[DFT (PBE)] orthorhombic ordered LiGa0.5Al0.5O2 (C2221): longest Li bond length in the first coordination shell = 2.063 angstrom
[r2SCAN+rVV10] tetragonal O8Sc2TaV (I-4): harmonic mean of the directional hole effective masses = 2.169 mₑ
[GW (G0W0@LDA)] hexagonal diamond Si, +1.6% uniaxial strain along [0001]: theoretical band-gap energy = 1.09 eV [experiment: unstrained Si (4H, P63/mmc): optical gap = 1.2 eV (single crystal)]
[PET-OMAD-S (machine-learned potential)] CaGa2As2 (R-3m), +2% uniaxial strain along [11-20], other dimensions held: E(ε) − E(0) = 3.119 meV/atom, uniaxial stress σ (positive in tension) = 2.152 GPa
[DFT (PBE)] cuprite Cu2O, +3% uniaxial strain along [111], other dimensions held: theoretical E_g^dir = 0.463 eV [experiment: unstrained Cu2O (cuprite, Pn-3m): band gap = 2.2 eV]
[DFT (PBEsol)] monoclinic PSe3Sr (P21/c), +1.5% biaxial strain in the (001) plane: theoretical E_g^dir = 2.035 eV
[PW91] monoclinic Ba2LaO6Ta (C2/m), +1% biaxial strain in the (001) plane: average volume per atom = 16.7 A^3/atom
[PET-MAD-S 1.6+D3(BJ) (machine-learned potential)] Cd2Zn2Se2TeS (P3): arithmetic mean of the Voigt and Reuss shear moduli = 19.12 GPa, VRH-averaged elastic modulus E = 51.37 GPa, highest phonon frequency at q = 0 for the cell used in the calculation = 289.1 cm⁻¹, relative energy E_rel (reference: P3m1 ordering) = -19.10 meV/atom